Computed values

formula, symmetry, case, method, remark, energy difference ΔE with respect to the unstrained lattice [meV atom⁻¹]
Nb4V2Mo3, P-3m1, -2% biaxial strain in the (0001) plane, r2SCAN, doubtful, 6.702